Calculated properties

F6 Ge1 Li1 Tl1 (P312) by r2SCAN -> hole effective mass (harmonic mean over directions) 1.285 m_e
Ge3SeTe2 (P3m1) by TASK -> hole effective mass (harmonic mean over directions) 0.221 m_e
SrGeBr (R-3m) by HSE06 (remark: doubtful: the gap is so narrow that the bands may be inverted) -> hole effective mass (harmonic mean over directions) 0.874 m_e
As2 Ba1 Hf1 O8 (C2/m) by mBJ (remark: doubtful) -> hole effective mass (harmonic mean over directions) 6.223 m_e
As2 Ba2 Ca2 O1 (I4/mmm) by PBEsol -> hole effective mass (harmonic mean over directions) 0.201 m_e, VRH shear modulus G 32.83 GPa, E_Hill 80.71 GPa, elastic tensor component C11 105.5 GPa, elastic tensor component C12 32.46 GPa
Cd4 Mg1 S4 Se1 (I-4) by PBEsol -> hole effective mass (harmonic mean over directions) 0.365 m_e, VRH shear modulus G 17.12 GPa, E_Hill 46.78 GPa, elastic tensor component C11 76.77 GPa, elastic tensor component C12 46.35 GPa, elastic tensor component C13 51.97 GPa
Pb2 Sr1 Te3 (P-3m1) by rSCAN -> hole effective mass (harmonic mean over directions) 0.264 m_e
Ga5 In1 P6 (P3m1) by r2SCAN -> hole effective mass (harmonic mean over directions) 0.339 m_e
Bi4 K3 Rb1 Sr4 (I4mm) by r2SCAN (remark: doubtful) -> hole effective mass (harmonic mean over directions) 0.985 m_e
Al2 Ga1 N4 Sc1 (Cm) by vdW-DF-C09 -> hole effective mass (harmonic mean over directions) 2.181 m_e
Cl1 H2 S2 Y1 (P2₁/m) by AM05 (remark: doubtful) -> hole effective mass (harmonic mean over directions) 0.882 m_e
CdZn3SeTe3 (Amm2) by r²SCAN+D4 -> hole effective mass (harmonic mean over directions) 0.237 m_e
BaIn2O4 (Fd-3m) by LDA (remark: doubtful) -> hole effective mass (harmonic mean over directions) 4.173 m_e
Al1 O4 V1 (C2/m) by PBEsol (remark: doubtful: two programs disagree under PBEsol) -> hole effective mass (harmonic mean over directions) 4.065 m_e
As1 Bi2 Ca4 Cd2 Sb1 (Cm) by r2SCAN -> hole effective mass (harmonic mean over directions) 0.145 m_e
As1 Be2 Li2 P1 (P-6m2) by r2SCAN -> hole effective mass (harmonic mean over directions) 0.374 m_e
As1 Br6 Li2 Rb1 (R-3) by LDA -> hole effective mass (harmonic mean over directions) 1.832 m_e
TaBiV2O10 (Amm2) by PBEsol+U (remark: doubtful) -> hole effective mass (harmonic mean over directions) 1.887 m_e
As1 Cs4 P1 Zn1 (R3m) by PBEsol -> hole effective mass (harmonic mean over directions) 1.056 m_e, VRH shear modulus G 6.37 GPa, E_Hill 16.58 GPa, maximum phonon frequency at Γ (simulation cell) 388.9 cm-1, mixing energy relative to Cs₄ZnAs₂ and Cs₄ZnP₂ in the R-3m structure 0.732 meV/atom, VRH Poisson's ratio 0.301
As1 Ba1 H1 (P2₁/m) by PBEsol+D3 (remark: doubtful: the gap is so narrow that the bands may be inverted) -> hole effective mass (harmonic mean over directions) 0.235 m_e
Cs1 Li1 S2 (Imm2) by PBEsol (remark: doubtful) -> hole effective mass (harmonic mean over directions) 1.230 m_e
Ba1 H1 P1 (R3m) by r²SCAN-L -> hole effective mass (harmonic mean over directions) 0.407 m_e
Al5 As5 Ga1 P1 (P3m1) by MGGAC -> hole effective mass (harmonic mean over directions) 0.373 m_e
RbScZnCl6 (P312) by r²SCAN+rVV10 (remark: doubtful) -> hole effective mass (harmonic mean over directions) 4.076 m_e
C2 Na1 O2 (C2/m) by r2SCAN -> hole effective mass (harmonic mean over directions) 2.861 m_e
Au1 F4 Sc1 (P4/mmm) by r2SCAN (remark: doubtful) -> hole effective mass (harmonic mean over directions) 2.420 m_e
Cs4OCl2 (I4/mmm) by PBEsol (remark: doubtful) -> hole effective mass (harmonic mean over directions) 0.906 m_e
MgNb2O6 (C2/m) by PBEsol (remark: doubtful) -> hole effective mass (harmonic mean over directions) 2.565 m_e
Cs2Ac2Se3S (Pm) by PBEsol (remark: doubtful) -> hole effective mass (harmonic mean over directions) 0.623 m_e
Hg1 I4 Sn1 Tl2 (C2/m) by r2SCAN -> hole effective mass (harmonic mean over directions) 0.579 m_e
Ba1 O3 Sb1 (C2/m) by PBEsol (remark: doubtful) -> hole effective mass (harmonic mean over directions) 0.640 m_e
Ba1 O6 Pt2 Zn1 (Amm2) by r2SCAN (remark: doubtful) -> hole effective mass (harmonic mean over directions) 3.632 m_e